DFT results

* hexagonal Re3W4CN2 (#187): r2SCAN modulus of rigidity 178 GPa, tensile modulus 462 GPa